LDA predicts that P substituting for S (site 4 of 4) in ZrSnS4 (space group P3m1) (1 in 16) (remark: doubtful: the moment doesn't fit the electron count, so bands are partly filled on this k-mesh) has a M_tot per cell of 0.895 μ_B and a highest spin magnetic moment among all atomic sites of 0.152 μ_B. PBEsol predicts that the point defect Si_Al in alpha-AlF3 (space group R-3c) (1 in 8) has a M_tot per cell of 1 μ_B and a highest spin magnetic moment among all atomic sites of 0.397 μ_B. r2SCAN gives Cd substituting for Ga in Sc2InGaO6 (space group R3) (1 in 4) a M_tot per cell of 0.999 μ_B and a highest spin magnetic moment among all atomic sites of 0.116 μ_B. r2SCAN gives the point defect Fe_Ga in In3GaP4 (space group Amm2) (1 in 4) a M_tot per cell of 5 μ_B and a highest spin magnetic moment among all atomic sites of 3.400 μ_B. PBE gives the point defect Cl_O (site 1 of 2) in KO (space group P-62m) (1 in 18) a M_tot per cell of 1 μ_B and a highest spin magnetic moment among all atomic sites of 0.147 μ_B. PBEsol gives the neutral point defect V_Ga in AlCu2GaO4 (space group P-3m1) (32-atom cell) a M_tot per cell of 3 μ_B and a highest spin magnetic moment among all atomic sites of 0.232 μ_B. PBEsol gives the point defect Sn_Al in ScAlO3 (space group R3c) (1 in 8) a M_tot per cell of 1 μ_B and a highest spin magnetic moment among all atomic sites of 0.290 μ_B. LDA predicts that the neutral point defect V_Si in SnSiO4 (space group Cmmm) (under +2% of biaxial strain in the (001) plane ({001} on the underlying tetragonal axes), 24-atom cell) has a M_tot per cell of 3.943 μ_B and a highest spin magnetic moment among all atomic sites of 0.585 μ_B. PBEsol gives the point defect C_N (site 2 of 4) in Ga5AlN6 (space group R3) (1 in 24) (remark: doubtful: the moment doesn't fit the electron count, so bands are partly filled on this k-mesh) a M_tot per cell of 0.744 μ_B and a highest spin magnetic moment among all atomic sites of 0.127 μ_B. PBE+D3(BJ) gives the neutral point defect V_S (site 2 of 4) in Hf3ZrS8 (space group P-3m1) (36-atom cell) (remark: doubtful) a M_tot per cell of 0.104 μ_B and a highest spin magnetic moment among all atomic sites of 0.018 μ_B. r2SCAN predicts that a neutral Si vacancy in diamond cubic Si (space group Fd-3m) (32-atom cell) (remark: doubtful) has a M_tot per cell of 2 μ_B. r2SCAN gives a neutral Mg vacancy (site 2 of 2) in Mg4CdZnO6 (space group P2/m) (24-atom cell) a M_tot per cell of 2 μ_B and a highest spin magnetic moment among all atomic sites of 0.403 μ_B. PBE+D3(BJ) gives the point defect Ge_Sb (site 3 of 3) in BiSb3Se2Te4 (space group Cm) (1 in 9) (remark: doubtful) a M_tot per cell of 0.344 μ_B and a highest spin magnetic moment among all atomic sites of 0.023 μ_B. WC gives the point defect La_Zr (4-fold site) in HfZr2TiO8 (space group I-4) (1 in 8) (remark: doubtful: the moment doesn't fit the electron count, so bands are partly filled on this k-mesh) a M_tot per cell of 0.645 μ_B and a highest spin magnetic moment among all atomic sites of 0.038 μ_B. HSE06 predicts that the neutral point defect Cu_i in Mo4STe7 (space group P3m1) (36-atom cell) (remark: doubtful) has a M_tot per cell of 0.500 μ_B and a highest spin magnetic moment among all atomic sites of 0.221 μ_B. PBEsol predicts that the point defect Sb_Ge in Na2GeO3 (space group Cmc21) (1 in 6) has a M_tot per cell of 1 μ_B and a highest spin magnetic moment among all atomic sites of 0.173 μ_B. PBE predicts that S substituting for Br in PbFCl-type GdOBr (space group P4/nmm) (1 in 8) has a M_tot per cell of 57 μ_B and a highest spin magnetic moment among all atomic sites of 6.775 μ_B. r2SCAN predicts that Pb substituting for Li in Li3PO4 (space group P-43n) (1 in 12) has a M_tot per cell of 1 μ_B and a highest spin magnetic moment among all atomic sites of 0.602 μ_B. rSCAN predicts that the neutral point defect V_Ge (site 1 of 5) in SiGe5N8 (space group Pm) (28-atom cell) has a M_tot per cell of 4 μ_B and a highest spin magnetic moment among all atomic sites of 0.787 μ_B. vdW-DF-C09 gives the point defect Nb_Hf (site 1 of 2) in Hf3ZrO8 (space group Amm2) (1 in 6) a M_tot per cell of 1 μ_B and a highest spin magnetic moment among all atomic sites of 0.757 μ_B. r2SCAN predicts that Te substituting for Br in SrHBr (space group P4/nmm) (1 in 16) has a M_tot per cell of 1 μ_B and a highest spin magnetic moment among all atomic sites of 0.473 μ_B. WC gives a neutral K interstitial in K2S (space group Fm-3m) (24-atom cell) (remark: doubtful) a M_tot per cell of 0.088 μ_B and a highest spin magnetic moment among all atomic sites of 0.006 μ_B. PBEsol predicts that the point defect C_N in willemite-II Si3N4 (1 in 16) has a M_tot per cell of 1 μ_B and a highest spin magnetic moment among all atomic sites of 0.218 μ_B. PBE gives the point defect S_F in rock-salt RbF (space group Fm-3m) (1 in 16) a M_tot per cell of 1 μ_B and a highest spin magnetic moment among all atomic sites of 0.796 μ_B. PBE+D3(BJ) gives the neutral point defect V_Mo in WMoO4 (space group P-6m2) (24-atom cell) (remark: doubtful) a M_tot per cell of 0.123 μ_B and a highest spin magnetic moment among all atomic sites of 0.017 μ_B. PBE gives the point defect Cd_Al (site 4 of 6) in Al2PAs (space group P3m1) (1 in 24) (remark: doubtful: the moment doesn't fit the electron count, so bands are partly filled on this k-mesh) a M_tot per cell of 0.552 μ_B and a highest spin magnetic moment among all atomic sites of 0.105 μ_B. r2SCAN+D3(BJ) predicts that the point defect Zr_Al (next to 2 Br, 1 Cl and 1 P) in Al2PCl2Br (space group P2/m) (1 in 8) has a M_tot per cell of 1 μ_B and a highest spin magnetic moment among all atomic sites of 0.433 μ_B. r2SCAN gives the neutral point defect V_Zn (site 3 of 4) in MgZn4S4Se (space group R3m) (30-atom cell) (remark: doubtful: the moment doesn't fit the electron count, so bands are partly filled on this k-mesh) a M_tot per cell of 1.75 μ_B and a highest spin magnetic moment among all atomic sites of 0.230 μ_B. PBE predicts that the neutral point defect V_Na (site 3 of 3) in Na3GdBr6 (space group R3) (30-atom cell) has a M_tot per cell of 20 μ_B and a highest spin magnetic moment among all atomic sites of 6.764 μ_B. PBEsol gives the point defect N_O (site 3 of 3) in SrHfO3 (space group Cmcm) (4.17% N) a M_tot per cell of 1 μ_B and a highest spin magnetic moment among all atomic sites of 0.472 μ_B. BLYP predicts that the neutral point defect V_Hf in BaSrHf2O6 (space group Cmmm) (30-atom cell) has a M_tot per cell of 4 μ_B and a highest spin magnetic moment among all atomic sites of 0.600 μ_B. PBE predicts that the point defect Al_Ge in GeSi2O6 (space group C2) (1 in 4) has a M_tot per cell of 1 μ_B and a highest spin magnetic moment among all atomic sites of 0.154 μ_B.